First-principles data

compound, space group, functional, shear modulus G [GPa], modulus of elasticity [GPa]
Ta4Ge3As5, P-42m, PBEsol, 84, 213
Li2Zn4O5, I-4, r2SCAN, 50, 131
CsTaS3, P63/mmc, r2SCAN+rVV10, 14, 36
knorringite (Mg3Cr2Si3O12), -, r2SCAN+U, 69, 181